First-principles data

With ωB97M-V//PBE0-D3(BJ), we obtain for the gas-phase reaction AlMe(OH)2 → Al(OH)2 + Me (remark: not checked against measurements) a BDE at 298 K of 362.7 kJ mol⁻¹, a reaction Gibbs energy, Δ<sub>r</sub>G, at T = 298 K and p = 1 bar of 320 kJ mol⁻¹, a reaction Gibbs energy, Δ<sub>r</sub>G, at T = 500 K and p = 1 bar of 290 kJ mol⁻¹ and a reaction Gibbs energy, Δ<sub>r</sub>G, at T = 700 K and p = 1 bar of 260 kJ mol⁻¹.
With ωB97M-V//PBE0-D3(BJ), we obtain for the gas-phase reaction BCl2(NHiPr) → BCl2 + NHiPr (remark: not checked against measurements) a BDE at 298 K of 557.6 kJ mol⁻¹, a reaction Gibbs energy, Δ<sub>r</sub>G, at T = 298 K and p = 1 bar of 499 kJ mol⁻¹, a reaction Gibbs energy, Δ<sub>r</sub>G, at T = 500 K and p = 1 bar of 458 kJ mol⁻¹ and a reaction Gibbs energy, Δ<sub>r</sub>G, at T = 700 K and p = 1 bar of 417 kJ mol⁻¹.
With ωB97M(2)//PBE0-D3(BJ), we obtain for the gas-phase reaction P(OEt)3 → P(OEt)2 + OEt (remark: not checked against measurements) a BDE at 298 K of 391.1 kJ mol⁻¹.
With CCSD(T)//PBE0-D3(BJ), we obtain for the gas-phase reaction BH(NMe2)2 → BH(NMe2) + NMe2 (remark: not checked against measurements) a BDE at 298 K of 468.7 kJ mol⁻¹.
With r²SCAN-D4//PBE0-D3(BJ), we obtain for the gas-phase reaction AlH2(NEt2) → AlH2 + NEt2 (remark: not checked against measurements) a BDE at 298 K of 363.4 kJ mol⁻¹.
With ωB97M(2)//PBE0-D3(BJ), we obtain for the gas-phase reaction ScCl3(NH2Me) → ScCl3 + MeNH2 (remark: not checked against measurements) a BDE at 298 K of 171.3 kJ mol⁻¹.
With ωB97M-V//PBE0-D3(BJ), we obtain for the gas-phase reaction BCl2(NHEt) → BCl2 + NHEt (remark: not checked against measurements) a BDE at 298 K of 553.1 kJ mol⁻¹, a reaction Gibbs energy, Δ<sub>r</sub>G, at T = 298 K and p = 1 bar of 499 kJ mol⁻¹, a reaction Gibbs energy, Δ<sub>r</sub>G, at T = 500 K and p = 1 bar of 462 kJ mol⁻¹ and a reaction Gibbs energy, Δ<sub>r</sub>G, at T = 700 K and p = 1 bar of 424 kJ mol⁻¹.
Calculations on the gas-phase reaction GeHEt3 → GeEt3 + H with ωB97M-V//PBE0-D3(BJ) yield a BDE at 298 K of 355.5 kJ mol⁻¹, a reaction Gibbs energy, Δ<sub>r</sub>G, at T = 298 K and p = 1 bar of 320 kJ mol⁻¹, a reaction Gibbs energy, Δ<sub>r</sub>G, at T = 500 K and p = 1 bar of 295 kJ mol⁻¹ and a reaction Gibbs energy, Δ<sub>r</sub>G, at T = 700 K and p = 1 bar of 270 kJ mol⁻¹.
Calculations on the gas-phase reaction PCl2(OEt) → PCl2 + OEt with ωB97M-V//PBE0-D3(BJ) (remark: not checked against measurements) yield a BDE at 298 K of 365.8 kJ mol⁻¹, a reaction Gibbs energy, Δ<sub>r</sub>G, at T = 298 K and p = 1 bar of 309 kJ mol⁻¹, a reaction Gibbs energy, Δ<sub>r</sub>G, at T = 500 K and p = 1 bar of 269 kJ mol⁻¹ and a reaction Gibbs energy, Δ<sub>r</sub>G, at T = 700 K and p = 1 bar of 230 kJ mol⁻¹.
With ωB97M(2)//PBE0-D3(BJ), we obtain for the gas-phase reaction GaH2(NEtMe) → GaH(NEtMe) + H (remark: not checked against measurements) a BDE at 298 K of 344.4 kJ mol⁻¹.
With PBE0-D3(BJ), we obtain for the gas-phase reaction BMe2(NMe2) → BMe2 + NMe2 (remark: not checked against measurements) a BDE at 298 K of 497.4 kJ mol⁻¹ and a ΔS(298 K, 1 bar) for the reaction of 199 J/(mol K).
With r²SCAN-D4//PBE0-D3(BJ), we obtain for the gas-phase reaction InH(NMe2)2 → InH(NMe2) + NMe2 (remark: not checked against measurements) a BDE at 298 K of 214.2 kJ mol⁻¹.